HSE06 gives magnesium scandium aluminum oxide (MgScAlO4) in P2/m, monoclinic a computed energy band gap of 5.95 eV. HSE06 gives LiZn3S3Cl in Pmn21 a computed energy band gap of 3.69 eV. HSEsol gives SnGe3Te4 in R3m, rhombohedral a computed energy band gap of 0.18 eV. HSE06 predicts that Li2CuI3 in Cmc21 has a computed energy band gap of 4.19 eV. HSE06 predicts that CuHgSiPS2 in C222_1, orthorhombic has a computed energy band gap of 1.85 eV. r2SCAN predicts that hafnium sulfide (Hf3S4) in Cmmm, orthorhombic has a computed energy band gap of 0.00 eV. HSE06 gives Zn4GeTe5 in P3m1 a computed energy band gap of 1.62 eV. HSE06 predicts that samarium magnesium palladium oxide (Sm2MgPdO6) in P2_1/c, monoclinic (remark: 4f levels left out) has a computed energy band gap of 3.42 eV. r2SCAN+U gives SrCuGaTeO6 in P-1, triclinic a computed energy band gap of 0.59 eV. HSE06+D3 gives Li2BaGeTe4 in I-42m, tetragonal a computed energy band gap of 0.73 eV. HSE06 gives SnGe4Si3 in P6_3mc, hexagonal a computed energy band gap of 0.51 eV. HSE06 with spin-orbit coupling gives lithium tantalum niobium oxide (Li2TaNbO4) in Amm2, orthorhombic a computed energy band gap of 2.37 eV. HSE06 gives Ga(OH)2F in P2_1/c, monoclinic a computed energy band gap of 6.11 eV. DD-r2SCANH with spin-orbit coupling predicts that lead orthostannate (Pb2SnO4) in P4_2/mbc, tetragonal has a computed energy band gap of 3.84 eV. r2SCANh predicts that InTi7NbSi15O48 in P1, triclinic has a computed energy band gap of 4.55 eV. r2SCAN predicts that La3Ti4O12 in Pmma (no spin) has a computed energy band gap of 0.00 eV. HSE06 gives indium thorium telluride (InTh5Te4) in P2/m, monoclinic a computed energy band gap of 0.00 eV. HSE06 gives bismuth palladium oxide (Bi2PdO4) in P4/ncc, tetragonal a computed energy band gap of 1.46 eV. HSE06 gives LaAgTe2 in P21/c a computed energy band gap of 1.27 eV. HSE06 gives CaAl3BO7 in P-1, triclinic a computed energy band gap of 6.51 eV. HSE06 predicts that Zn4O(BO3)2 in F4_132, cubic has a computed energy band gap of 3.64 eV. r2SCANh predicts that MgAl2Si34C36 in Cm has a computed energy band gap of 3.00 eV. r2SCAN gives Ta4BeSi3As4 in Pm, monoclinic a computed energy band gap of 0.00 eV. r2SCAN gives Bi3AsO6 in P2_1, monoclinic a computed energy band gap of 2.27 eV. r2SCAN predicts that MgVOsIr in P4mm has a computed energy band gap of 0.00 eV. HSE06 predicts that copper scandium indium oxide (Cu5Sc3In2O10) in C222_1, orthorhombic has a computed energy band gap of 3.02 eV. HSE06 predicts that K6MgTa2(PO4)6 in R-3, rhombohedral has a computed energy band gap of 5.32 eV. PBE0 predicts that lithium aluminum niobium oxide (Li7AlNb2O10) in P-1, triclinic has a computed energy band gap of 6.28 eV. G0W0 with spin-orbit coupling gives CdZnSi2As4 in I-4, tetragonal a computed energy band gap of 1.80 eV. HSE06 predicts that CuGaSiTe4 in I-4, tetragonal has a computed energy band gap of 1.65 eV. HSE06 gives K27Li5Si32 in P1 a computed energy band gap of 2.22 eV. r2SCAN gives MgGaGeN3 in Cm, monoclinic a computed energy band gap of 2.36 eV.